First-principles data

Formula, Symmetry, Functional, Remark, Result
C4H6N10, "P21/c, monoclinic", r2SCAN+rVV10, -, elastic stiffness constant C44 31.6 GPa; elastic stiffness constant C55 19.6 GPa; elastic stiffness constant C66 9.7 GPa; elastic stiffness constant C15 4.5 GPa; elastic stiffness constant C25 16.1 GPa; elastic stiffness constant C35 22.4 GPa
monoclinic magnesium tungstate, -, r2SCAN, -, elastic stiffness constant C46 -25.0 GPa
RuCoZrSi2, "I-4m2, tetragonal", r2SCAN, -, elastic stiffness constant C11 321 GPa; elastic stiffness constant C12 144 GPa; elastic stiffness constant C13 131 GPa; elastic stiffness constant C33 339 GPa; elastic stiffness constant C44 101 GPa; elastic stiffness constant C66 133 GPa
Bi2Ba3Se6, "C2/m, monoclinic", r2SCAN+rVV10, -, elastic stiffness constant C11 63.4 GPa; elastic stiffness constant C12 34.1 GPa; elastic stiffness constant C13 35.5 GPa; elastic stiffness constant C22 74.1 GPa; elastic stiffness constant C23 25.2 GPa; elastic stiffness constant C33 57.5 GPa
HfCrAgS4, "Imma, orthorhombic", r2SCAN, -, elastic stiffness constant C11 117 GPa; elastic stiffness constant C12 52.2 GPa; elastic stiffness constant C13 66.0 GPa; elastic stiffness constant C22 146 GPa; elastic stiffness constant C23 68.6 GPa; elastic stiffness constant C33 101 GPa
sulfur, "C2, monoclinic", r2SCAN+rVV10, -, elastic stiffness constant C46 -0.2 GPa
Fe3V, "Fm-3m, cubic", r2SCAN, -, elastic stiffness constant C11 238 GPa; elastic stiffness constant C12 112 GPa; elastic stiffness constant C44 112 GPa
Ag3PSe4, "Pmn21, orthorhombic", r2SCAN, -, elastic stiffness constant C11 62.2 GPa; elastic stiffness constant C12 37.8 GPa; elastic stiffness constant C13 22.1 GPa; elastic stiffness constant C22 72.7 GPa; elastic stiffness constant C23 34.4 GPa; elastic stiffness constant C33 58.8 GPa
YSc2RhAl3Si2, Amm2, r2SCAN, -, elastic stiffness constant C11 212 GPa; elastic stiffness constant C12 70.1 GPa; elastic stiffness constant C13 72.6 GPa; elastic stiffness constant C22 213 GPa; elastic stiffness constant C23 51.4 GPa; elastic stiffness constant C33 203 GPa
Ca2InSbN, P4/mmm, r2SCAN, -, elastic stiffness constant C11 111 GPa; elastic stiffness constant C12 30.6 GPa; elastic stiffness constant C13 37.0 GPa; elastic stiffness constant C33 130 GPa; elastic stiffness constant C44 43.7 GPa; elastic stiffness constant C66 43.7 GPa
crawfordite (Na3SrCO7P), -, r2SCAN, -, elastic stiffness constant C44 21.4 GPa; elastic stiffness constant C55 24.6 GPa; elastic stiffness constant C66 10.6 GPa; elastic stiffness constant C15 -5.4 GPa; elastic stiffness constant C25 3.6 GPa; elastic stiffness constant C35 -2.8 GPa
AlIrZr, "Pnma, orthorhombic", r2SCAN, -, elastic stiffness constant C11 225 GPa; elastic stiffness constant C12 145 GPa; elastic stiffness constant C13 128 GPa; elastic stiffness constant C22 240 GPa; elastic stiffness constant C23 128 GPa; elastic stiffness constant C33 264 GPa
Tm3Cu4Sn4, C2/m, r2SCAN, -, elastic stiffness constant C46 0.6 GPa
Hf2Pd4ZnAl, P-3m1, r2SCAN, -, elastic stiffness constant C11 238 GPa; elastic stiffness constant C12 137 GPa; elastic stiffness constant C13 115 GPa; elastic stiffness constant C33 256 GPa; elastic stiffness constant C44 41.6 GPa; elastic stiffness constant C14 4.5 GPa
GaIn2Ag2, "C2/m, monoclinic", r2SCAN, elastically unstable, elastic stiffness constant C46 -11.2 GPa
TaSe2S, Cmcm, r2SCAN+rVV10, -, elastic stiffness constant C11 176 GPa; elastic stiffness constant C12 9.7 GPa; elastic stiffness constant C13 34.5 GPa; elastic stiffness constant C22 47.0 GPa; elastic stiffness constant C23 25.4 GPa; elastic stiffness constant C33 126 GPa
NiTiSb, "F-43m, cubic", r2SCAN, -, elastic stiffness constant C11 219 GPa; elastic stiffness constant C12 87.7 GPa; elastic stiffness constant C44 65.5 GPa
Cu5Ni, "Cmmm, orthorhombic", r2SCAN, -, elastic stiffness constant C44 103 GPa; elastic stiffness constant C55 96.9 GPa; elastic stiffness constant C66 98.8 GPa
NbZr5C5, "C2/m, monoclinic", r2SCAN, -, elastic stiffness constant C11 421 GPa; elastic stiffness constant C12 102 GPa; elastic stiffness constant C13 121 GPa; elastic stiffness constant C22 442 GPa; elastic stiffness constant C23 101 GPa; elastic stiffness constant C33 409 GPa
Sr11Mg2Si10, C2/m, r2SCAN, -, elastic stiffness constant C44 36.2 GPa; elastic stiffness constant C55 35.5 GPa; elastic stiffness constant C66 37.5 GPa; elastic stiffness constant C15 7.9 GPa; elastic stiffness constant C25 -1.6 GPa; elastic stiffness constant C35 1.7 GPa
Nb3MgS6, "P6322, hexagonal", r2SCAN, -, elastic stiffness constant C11 191 GPa; elastic stiffness constant C12 50.1 GPa; elastic stiffness constant C13 31.6 GPa; elastic stiffness constant C33 103 GPa; elastic stiffness constant C44 34.7 GPa
In4PdRhBa2, "Amm2, orthorhombic", r2SCAN, -, elastic stiffness constant C11 83.2 GPa; elastic stiffness constant C12 54.8 GPa; elastic stiffness constant C13 28.3 GPa; elastic stiffness constant C22 96.1 GPa; elastic stiffness constant C23 33.4 GPa; elastic stiffness constant C33 41.7 GPa
Ti8Nb6Al, R-3, r2SCAN, -, elastic stiffness constant C15 2.7 GPa
Sc3InP, Pm-3m, r2SCAN, -, elastic stiffness constant C11 202 GPa; elastic stiffness constant C12 13.2 GPa; elastic stiffness constant C44 35.4 GPa
rhombohedral zinc germanate, -, r2SCAN, -, elastic stiffness constant C15 -0.3 GPa
GaSr2Ge, "P21/m, monoclinic", r2SCAN, -, elastic stiffness constant C46 3.6 GPa
Nb2Li6O7, "P-1, triclinic", r2SCAN, -, elastic stiffness constant C24 -18.4 GPa; elastic stiffness constant C25 -11.0 GPa; elastic stiffness constant C26 -7.1 GPa; elastic stiffness constant C34 5.2 GPa; elastic stiffness constant C35 -7.1 GPa; elastic stiffness constant C36 -12.6 GPa
CdSn2F6·6H2O, P-1, r2SCAN+rVV10, -, elastic stiffness constant C45 0.4 GPa; elastic stiffness constant C46 1.5 GPa; elastic stiffness constant C56 2.3 GPa
MgRuGa, Cmcm, r2SCAN, -, elastic stiffness constant C11 249 GPa; elastic stiffness constant C12 36.9 GPa; elastic stiffness constant C13 29.6 GPa; elastic stiffness constant C22 68.0 GPa; elastic stiffness constant C23 51.2 GPa; elastic stiffness constant C33 228 GPa
BiCaO3, "R3, rhombohedral", r2SCAN, -, elastic stiffness constant C15 8.0 GPa
IrTi6As2, "P-62m, hexagonal", r2SCAN, -, elastic stiffness constant C11 250 GPa; elastic stiffness constant C12 119 GPa; elastic stiffness constant C13 99.3 GPa; elastic stiffness constant C33 187 GPa; elastic stiffness constant C44 96.5 GPa
VMgSi2O6, "C2/c, monoclinic", r2SCAN+U, -, elastic stiffness constant C11 203 GPa; elastic stiffness constant C12 102 GPa; elastic stiffness constant C13 89.7 GPa; elastic stiffness constant C22 206 GPa; elastic stiffness constant C23 80.4 GPa; elastic stiffness constant C33 235 GPa